{"compound": "reaction H2* + Br* → HBr* + H* on Mo(110) precovered with 3.6 Br per nm²", "system": "supercell area of 1.12 nm²", "method": "harmonic transition-state theory on rev-vdW-DF2", "remark": "this method missed its lab check on clean surfaces' barriers; no saddle was found on the path", "log10 of the forward rate constant in s⁻¹ (200 °C, per site at unit coverages)": -5.9, "log10 of the forward rate constant in s⁻¹ (300 °C, per site at unit coverages)": -2.5, "log10 of the forward rate constant in s⁻¹ (400 °C, per site at unit coverages)": 0.0, "log10 of the backward rate constant in s⁻¹ (300 °C, per site at unit coverages)": 8.9}
{"compound": "CNH* dissociation to CN* + H* at the (111) surface of copper", "method": "harmonic transition-state theory on optB88-vdW//rev-vdW-DF2", "remark": "the same calculation in rev-vdW-DF2 missed its lab check on barriers", "log10 of the forward rate constant in s⁻¹ (200 °C)": 3.8, "log10 of the forward rate constant in s⁻¹ (300 °C)": 5.3, "log10 of the forward rate constant in s⁻¹ (400 °C)": 6.4, "log10 of the backward rate constant in s⁻¹ (300 °C, per site at unit coverages)": 2.8}